a Σ27(552) grain boundary in Mo (second configuration) with N at interstitial site 2 and substitutional N at the loose site was studied in DFT-r2SCAN, where its excess volume equals 0.824 Å and its specific grain boundary resistance equals 1.033 fΩ m².